[PET-OMat-S (machine-learned potential)] ordered Cd0.5Hg0.5Se in P-4m2, #115 (remark: without LO-TO splitting): highest phonon wavenumber at q = 0 (without LO–TO splitting) = 165 cm⁻¹
[rVV10] VHfS4 in C2/m, #12: cell volume per atom = 20 A^3/atom
[LDA] Ag2SeBr6 in Fm-3m (remark: without LO-TO splitting): highest phonon wavenumber at q = 0 (without LO–TO splitting) = 249 cm⁻¹
[PBE] Sc3InGaN5 in Cm, #8, +1.2% biaxial strain parallel to (001): calculated energy band gap = 1.0 eV
[PBE] CsNaF2 in R-3m, +1% biaxial strain in the (0001) plane (remark: doubtful): directionally averaged hole effective mass (harmonic mean) = 2.304 m₀
[PBEsol] yttrium scandate (YScO3) in Pm-3m, #221: calculated energy band gap = 2.3 eV; vs lab value: YScO3 (amorphous): band gap 6.0 eV (film)
[PET-OMat-S (machine-learned potential)] Ru4Pd in P-3m1: VRH shear modulus G = 128.3 GPa, Hill Young's modulus E_H = 330.4 GPa, second-order elastic constant C11 = 472.2 GPa, second-order elastic constant C12 = 166.9 GPa, second-order elastic constant C13 = 143.3 GPa, second-order elastic constant C33 = 482.5 GPa
[PBEsol] MgCdTe2 in P3m1, +1.5% biaxial strain in the (0001) plane (remark: without LO-TO splitting): highest phonon wavenumber at q = 0 (without LO–TO splitting) = 238 cm⁻¹
[MACE-MPA-0 (machine-learned potential)] Cs2CuF4 in I4/mmm, #139: cell volume per atom = 20 A^3/atom
[PBEsol] HfNb4N5 in I4/mmm, at 12 GPa: density of electronic states g(E) within roughly 0.2 eV on either side of the Fermi level = 0.365 states/eV per atom
[PET-OMat-S (machine-learned potential)] HfMo2N3 in C2/m, #12, +1.6% [010] uniaxial strain, lateral dimensions fixed: strain energy E_s = 3.585 meV atom⁻¹, uniaxial stress σ (positive in tension) = 6.665 GPa
[PBE] ordered W0.2Mo0.8 in I4/m, #87, +0.5% biaxial strain parallel to (100): calculated energy band gap = 0.0 eV
[PBE] PZT 50/50 (Pb2ZrTiO6) in Pmm2, #25, uniaxial strain ε = +2% along [001]: cell volume per atom = 14 A^3/atom
[PBEsol] Cs2Pt3S2Se2 in Fmm2, #42, uniaxial strain ε = +3% along [100] (remark: doubtful): electron band mass = 0.96 m₀
[PBE] TiNiCu in I4mm, #107, +2% [110] uniaxial strain, lateral dimensions fixed: density of electronic states g(E) within roughly 0.2 eV on either side of the Fermi level = 0.462 states/eV per atom, ⟨v_F⟩ = 3.602 10⁵ m/s
[PBE+D3] SnGe3Si2N8 in Pm, #6, shear strain of +3% between the [001] and [010] directions: calculated lowest direct bandgap = 2.077 eV
[r2SCAN] 3C-silicon carbide, +0.75% biaxial strain parallel to (110): calculated energy band gap = 1.7 eV; vs lab value: unstrained SiC (β (cubic, 3C), F-43m): band gap 2.3 eV
[vdW-DF-cx] Cr3GaO in Pm-3m, #221, at 5 GPa: lowest Γ-point phonon frequency excluding acoustic modes (imaginary reported as negative) = -49.46 cm⁻¹
[PBEsol] NaWO3 in Pm-3m, #221: density of electronic states g(E) within roughly 0.2 eV on either side of the Fermi level = 0.197 states/eV per atom
[GFN1-xTB (tight binding)] W3MoS3Se5 in P3m1, #156, uniaxial strain ε = -2% along [11-20]: cell volume per atom = 18 A^3/atom
[r2SCAN+D3(BJ)] Ge2SiC in P-6m2, #187 (remark: without LO-TO splitting): highest phonon wavenumber at q = 0 (without LO–TO splitting) = 507 cm⁻¹
[PBEsol] HgBe2STe2 in P3m1: cell volume per atom = 23 A^3/atom
[PBEsol] Ti5VC6 in C2/m, #12: density of electronic states g(E) within roughly 0.4 eV on either side of the Fermi level = 0.249 states/eV per atom
[PBE] Na7LiB4O10 in P1, #1, -1% biaxial strain parallel to (001): electron band mass = 0.54 m₀